First-principles data

rhombohedral Hf$_2$PSe$_2$ (space group R$\bar{3}$m) / DFT (LDA) / formation energy -1.40 eV atom⁻¹
orthorhombic NbRhAs (space group Pnma) / DFT-PBEsol / formation energy -0.66 eV atom⁻¹
monoclinic MgSbSe$_2$I (space group C2/m) / DFT-PBEsol / formation energy -0.77 eV atom⁻¹
YIrSn (space group Pnma) / DFT (LDA) (remark: doubtful: it includes the strain energy of another functional's geometry) / formation energy -0.82 eV atom⁻¹
tetragonal V$_2$WSi$_2$ (space group P4/mbm) / DFT-r2SCAN / formation energy -0.40 eV atom⁻¹
tetragonal Gd$_2$CoAl$_4$Ge$_2$ (space group I4/mmm) / DFT-r2SCAN (remark: doubtful: it includes the strain energy of another functional's geometry) / formation energy -0.66 eV atom⁻¹
triclinic Cs$_2$Hg$_3$Ge$_2$S$_8$ (space group P$\bar{1}$) / DFT (LDA) (remark: doubtful: it includes the strain energy of another functional's geometry) / formation energy -0.65 eV atom⁻¹
orthorhombic Sr$_3$CaPd$_4$Ag$_4$ (space group Pmm2) / DFT-PBEsol / formation energy -0.47 eV atom⁻¹
HfNi2Ru4Zn (space group Amm2) / WC (remark: doubtful: it includes the strain energy of another functional's geometry) / formation energy -0.06 eV atom⁻¹
tetragonal Y$_6$Ag$_4$AlGa (space group I4/mmm) / DFT-r2SCAN / formation energy -0.43 eV atom⁻¹
tetragonal Mn$_8$Si (space group I4/mmm) / SevenNet-l3i5 (machine-learned potential) / formation energy -0.08 eV atom⁻¹
monoclinic ScCr$_2$Te$_4$ (space group C2/m) / DFT-PBEsol / formation energy -0.47 eV atom⁻¹
tetragonal BaCaZn (space group P4/mmm) / SOGGA (remark: doubtful: it includes the strain energy of another functional's geometry) / formation energy -0.07 eV atom⁻¹
rhombohedral Ca$_3$In$_4$O$_9$ (space group R32) / SevenNet-0+D3(BJ) (machine-learned potential) / formation energy -2.16 eV atom⁻¹
tetragonal MgCd$_2$HgSe$_4$ (space group I$\bar{4}$2m) / DFT (LDA) (remark: doubtful: it includes the strain energy of another functional's geometry) / formation energy -0.62 eV atom⁻¹
Ga3Bi (space group P63/mmc) / DFT-r2SCAN (remark: doubtful: it relaxed to a cell whose proportions differ from the given one's by over 8%) / formation energy 0.19 eV atom⁻¹
orthorhombic Fe$_3$PtPd$_2$ (space group Pmmm) / BEEF-vdW (remark: doubtful: it includes the strain energy of another functional's geometry) / formation energy -0.08 eV atom⁻¹
tetragonal ZrCuGeAs (space group P4/nmm) / PET-OMat-S (machine-learned potential) / formation energy -0.60 eV atom⁻¹
monoclinic Mg$_2$AlGaS$_5$ (space group C2/m) / TM (remark: doubtful: it includes the strain energy of another functional's geometry) / formation energy -1.21 eV atom⁻¹
Rh3Co7 (space group P-6m2) / DFT-PBEsol / formation energy 0.07 eV atom⁻¹
monoclinic PdPtGe$_2$S$_8$ (space group C2/m) / PET-OMat-S (machine-learned potential) (remark: doubtful: it includes the strain energy of another functional's geometry) / formation energy -0.28 eV atom⁻¹
CdHgZn8Se6Te4 (space group C2) / SevenNet-0 (machine-learned potential) / formation energy -0.56 eV atom⁻¹
rhombohedral CoPdPt$_2$Se$_6$ (space group R$\bar{3}$) / vdW-DF-C09 / formation energy -0.22 eV atom⁻¹
monoclinic ordered InSe$_{1.25}$S$_{0.75}$ (space group Cm) / rVV10 / formation energy -0.40 eV atom⁻¹
tetragonal Ta$_3$W$_4$Mo (space group P4/mmm) / DFT-HSE06 (remark: doubtful: it includes the strain energy of another functional's geometry) / formation energy -0.10 eV atom⁻¹
trigonal KScSe$_2$ (space group P$\bar{3}$m1) / DFT-r2SCAN / formation energy -1.86 eV atom⁻¹
rhombohedral YCo$_2$Zn (space group R3m) / SevenNet-l3i5 (machine-learned potential) / formation energy -0.27 eV atom⁻¹
Pb6Te3SeBr4 (space group P1) / PET-MAD-S 1.6 (machine-learned potential) / formation energy -0.81 eV atom⁻¹
monoclinic MgZn$_3$STe$_3$ (space group Pm) / SOGGA / formation energy -0.50 eV atom⁻¹
monoclinic NbMoWSSe$_5$ (space group Cm) / PET-OMAD-S (machine-learned potential) (remark: doubtful: it includes the strain energy of another functional's geometry) / formation energy -0.79 eV atom⁻¹
Sn2S2TeSe (space group Pmc21) / DFT-r2SCAN (remark: doubtful: it includes the strain energy of another functional's geometry) / formation energy -0.35 eV atom⁻¹
Pd3Ag2Sn (space group P2/m) / rev-vdW-DF2 (remark: doubtful: it includes the strain energy of another functional's geometry) / formation energy -0.20 eV atom⁻¹